First-principles data

- tetragonal PbSr$_4$Se$_5$(100) (space group #87), thickness t = 4.9 Å: GW (G0W0@PBEsol) calculated minimum vertical band gap 2.174 eV
- HfTiS2Se2 (space group C2/m), sheet, 1 layer: DFT-r2SCAN calculated minimum vertical band gap 0.331 eV
- YLuO$_4$, (010) surface slab, about 7 Å thick, orientation given in the ordered crystal's axes, with lanthanum in place of the outermost lutetium: DFT-PBEsol calculated minimum vertical band gap 2.777 eV
- rhombohedral Al$_3$GaBAs$_5$(11$\bar{2}$0) (space group #160), thickness t = 7.8 Å: DFT-HSE06 calculated minimum vertical band gap 1.725 eV
- hexagonal BiSF(11$\bar{2}$0) (space group #186), thickness t = 6.0 Å: HISS calculated minimum vertical band gap 3.607 eV
- rhombohedral KO$_3$I(11$\bar{2}$0) (space group #160), thickness t = 6.2 Å: HSE06@PBE calculated minimum vertical band gap 4.776 eV; vs observed: bulk KO3I (P1): optical gap = 4.02 eV (single crystal, 298 K, optical absorption edge)
- Pb5S4Se (space group I4/m): HSE12 calculated minimum vertical band gap 1.020 eV
- orthorhombic PtNa$_2$Se$_2$(100) (space group #36), thickness t = 7.4 Å: DFT-HSE06 calculated minimum vertical band gap 1.535 eV